First-principles data

Task: estimate the rev-vdW-DF2 result for the band of the symmetric Ru-N stretch of N bonded to two C and two Ru (mixed with the motion of the slab's own bonds; skeletal bend at N bonded to two C and two Ru; one mode per cell) at the reacting site after the step Ti(NMe2)4 → Ti(NMe2)3* + NMe2* on Ru(0001), with a quarter layer of O in hcp hollows (2×2) (1.0 nm² cell) (remark: the product may have lower forms).
Answer: bond length averaged over the stretching bonds 2.125 Å

Task: estimate the rev-vdW-DF2 result for an ordered monolayer of the thiol C18H38S (R-SH → RS* + H*, R = octadecyl, H* on a surface anion) on clean α-Al₂O₃(0001) surface (3.41 molecules per nm², 2 per cell).
Answer: gauche defect count of the molecular tails 0 per cell, average number of bonds between adsorbate and surface, N_b 1 per molecule and average length of the bonds between the molecule's sulfur and surface aluminum 2.21 Å

Q: What does HSE06 give for Sc on Si's site next to Ti on Si's site in 4H-SiC in P63mc (4H polytype, charge 0, spin 1/2, on the quasi-cubic site of Si and the quasi-cubic site of Si, about C1 symmetry, nucleus: C with 4 Si at 1.90 to 1.93 Å, 3.19 Å from the atom with the most spin)?
A: The carbon-13 contact hyperfine coupling is 5.24 MHz, the dipolar part of the ¹³C hyperfine interaction, (A∥ − A_iso)/2 is 3.25 MHz, the Voronoi spin population of the atom is 0.028 electrons, the local s-channel spin population (PAW-sphere projection) is 0.001 electrons and the N_p↑ − N_p↓ in the atom's PAW sphere is 0.017 electrons.

Q: What does PBEsol on HSE06 geometries give for a Zn–Li defect pair (Zn_{Ga}–Li_{Ga}) in monoclinic Ga₂O₃ (charge 0, spin 1/2, on the Ga site with 4 O at a mean 1.84 Å and the Ga site with 4 O at a mean 1.84 Å, about C1 symmetry, nucleus: Ga with 6 O at 1.94 to 2.09 Å, 1.98 Å from the atom with the most spin) (remark: the isotropic part lacks core polarization)?
A: The Fermi contact term for ⁶⁹Ga is -49.0 MHz and the dipolar hyperfine coupling T(⁶⁹Ga) (A∥ = A_iso + 2T) is 0.44 MHz.

Q: What does HSE06 give for a Li–Y defect pair (Liᵢ–Y_{Hf}) in m-HfO₂ (charge -1, spin 1/2, about C1 symmetry, nucleus: Hf with 7 O at 2.05 to 2.23 Å, 3.31 Å from the atom with the most spin) (remark: hardly checked against measurements for such a metal; this charge is never the stable one; the orbital term is left out, and may be large; the isotropic part lacks core polarization)?
A: The Hf-177 isotropic HFCC is 16.7 MHz and the ¹⁷⁷Hf anisotropic hyperfine parameter b (A∥ = a + 2b) is -0.85 MHz.

Task: estimate the HSE06 ΔSCF on r²SCAN+rVV10 geometries result for a surface O atom (bonded to 2 Zr; accepting an H bond from N; 0.4 Å below the adsorbate-free surface's top heavy atom) beside reacted Hf(NEt2)4 (turned into C16H41HfN4 (with H from the slab, on O)) on hydroxylated (-111) surface of monoclinic ZrO₂ with 4.5 bridging OH groups per nm² (coverage 0.56 per nm²) (remark: its lab check passed, but had no case like this; other products may be lower).
Answer: E_B(O 1s) (adsorbate-free surface E_vac = 0, calibrated to one experimental line) 533.52 eV and O 1s core-level shift with respect to the substrate line -1.12 eV

Task: estimate the LDA result for Gd-substituted Pbca HfO₂ (antipolar orthorhombic), Gd/(all cations) = 12.5%, compensating O vacancy site fraction = 3.12% (clamped to the polar phase's (111) plane at -2% biaxial strain, in its own lowest orientation, one quasi-random Hf28Gd4O62 cell) (remark: not checked against measurements).
Answer: minimum pseudocubic lattice parameter 5.008 Å, middle pseudocubic lattice parameter 5.046 Å and max(a_pc, b_pc, c_pc) 5.133 Å

Q: What does LAK on r²SCAN geometries give for an O atom (bonded to 4 In; 3.93 Å from the defect) at interstitial H (charge +1; as a hydroxyl; nearest metals In at 2.6 Å, In at 2.7 Å, In at 3.1 Å, In at 3.3 Å and In at 3.4 Å) in a-In₂O₃ (remark: such values missed their lab check; a learned potential made the glass; includes a lasting rearrangement of the glass)?
A: The C_Q(¹⁷O) is -1.66 MHz.

Task: estimate the r2SCAN result for the (100) surface plane of TiSi₂ in Cmcm, no. 63 (C49 structure, axes a < c < b, 15.9 Å slab, relaxed in the 1×1 cell, a cut that shares one atomic plane's atoms between the two sides, with 1 Ti and 1 Si per cell outermost on one side and 1 Ti and 3 Si per cell on the other, on the side cut with 1 Ti and 1 Si per cell outermost, for the Si atom 1.71 Å below the outermost atom) (remark: r2SCAN probably overstates the clean faces' magnetism).
Answer: z − z_bulk (z along the outward surface normal) -0.01 Å, displacement parallel to the surface from the ideal bulk site 0.03 Å, q_Bader -0.52 e, closest Si–Si separation 2.463 Å and local magnetic moment 0.02 Bohr magnetons

Task: estimate the r2SCAN result for a Zn atom (bonded to 4 O at 1.97 to 2.11 Å) in amorphous In-Ga-Zn oxide (In:Ga:Zn = 1:4:1) (defect-free, quenched sample 8) (remark: such values missed their lab check; a learned potential made the glass).
Answer: ⁶⁷Zn NQCC (C_Q) -21.4 MHz and η_Q 0.57

Task: estimate the RPBE//r²SCAN+rVV10 result for the etch step (*Ge)2(*GeH)Ge(OH) + HF(g) + HF(g) → (*Ge)2(*GeH)GeF + HF(g) + H2O(g) (HF replacing OH, with a second HF as the proton's relay) on Ge(100)-(2×1), with one OH and one H on each dimer, and every OH on the same side of the row (at the Ge that starts bonded to O at 1.80, Ge at 2.44, Ge at 2.45 and Ge at 2.52 Å, whose 1.80 Å bond breaks, 1.28 nm² cell) (remark: r2SCAN+rVV10 missed its lab check on barriers).
Answer: activation energy E_a with respect to the adsorbed reactant state 0.58 eV, ΔE‡ measured from the separated reactants -0.36 eV, E_a,rev (from adsorbed products) 0.32 eV and overall activation barrier including desorption (largest uphill energy difference from any state to a later one) 0.59 eV

Task: estimate the HSE06 ΔSCF on r²SCAN+rVV10 geometries result for a C atom (in CH3; bonded to 3 H, and to Ga of the surface) of reacted GaMe3 (split into C2H6Ga (on As) and CH3 (on Ga)) on bare, unpassivated (110) In₀.₅Ga₀.₅As (coverage 0.69 per nm²) (remark: its lab check passed, but had no case like this; the alloy is an ordered stand-in; other products may be lower).
Answer: E_B(C 1s) (adsorbate-free surface E_vac = 0, calibrated to one experimental line) 287.93 eV